DFT-PBEsol run on Ni₂TiZrSi₂ in Amm2 finished: DOS near EF (about ±0.4 eV) = 0.701 states/eV per atom
BEEF-vdW run on AlGa₄AsSb₄ in R3m finished: DOS near EF (about ±0.4 eV) = 0.051 states/eV per atom
DFT (LDA) run on Pd₂NpSi₂ in I4/mmm, germanium at the silicon position (Ge_Si), site fraction 1/10 (remark: not the ground state) finished: DOS near EF (about ±0.4 eV) = 1.770 states/eV per atom, degree of spin polarisation around EF = 63.13 %, total spin moment ms of the cell = 18.53 μ_B, max. atomic spin moment ms = 3.414 μ_B
DFT-PBEsol run on InPt₂Ba in P6₃/mmc, rubidium at the barium position (Rb_Ba), site fraction 1/8 finished: DOS near EF (about ±0.4 eV) = 0.406 states/eV per atom
DFT-PBEsol run on BaYCuNiO5 in P4mm finished: DOS near EF (about ±0.4 eV) = 0.400 states/eV per atom
r2SCAN+SOC run on Al₃CuPt₂ in P4̄m2, neutral vacancy on the aluminum sublattice (V_Al) (next to 4 Pt), periodic cell with 24 atoms finished: DOS near EF (about ±0.4 eV) = 0.375 states/eV per atom
DFT-PBEsol run on Hf3Zr3Ti2N8 in Cm finished: DOS near EF (about ±0.4 eV) = 0.359 states/eV per atom
mBEEF run on ZnAu₈Hf₂ in Immm finished: DOS near EF (about ±0.4 eV) = 0.303 states/eV per atom
DFT (LDA) run on Sn₄AgPt₂ in R3̄m finished: DOS near EF (about ±0.4 eV) = 0.360 states/eV per atom
BEEF-vdW run on Co₅Rh₃Ru₄ in P3m1 finished: DOS near EF (about ±0.4 eV) = 1.227 states/eV per atom, degree of spin polarisation around EF = -5.74 %, max. atomic spin moment ms = 1.774 μ_B
WC run on Al₃Fe₂Si in Fd3̄m finished: DOS near EF (about ±0.4 eV) = 0.589 states/eV per atom
r2SCAN+rVV10 run on Ag2TcI6 in R-3, Re substituting for Tc, 1 in 4 finished: DOS near EF (about ±0.4 eV) = 0.248 states/eV per atom, degree of spin polarisation around EF = -18.73 %, max. atomic spin moment ms = 2.387 μ_B
HISS run on CdAs₄ in P2₁/c, lead at the arsenic position (Pb_As) (4-fold site), site fraction 1/24 finished: DOS near EF (about ±0.4 eV) = 0.083 states/eV per atom
BEEF-vdW run on Al₁₀Cu₄Ru in I4/mmm, neutral carbon in an interstitial position (Cᵢ), periodic cell with 30 atoms finished: DOS near EF (about ±0.4 eV) = 0.294 states/eV per atom
DFT (r2SCAN) run on AgPt₂Se₄ in I4₁/amd, palladium at the platinum position (Pd_Pt), site fraction 1/8 finished: DOS near EF (about ±0.4 eV) = 0.456 states/eV per atom
vdW-DF-cx run on AlB2-type yttrium diboride finished: DOS near EF (about ±0.4 eV) = 0.353 states/eV per atom